DFT results

FeNiCl4 in C2/m, sheet, 1 layer by rev-vdW-DF2 → cleavage energy E_cl 0.24 J/m²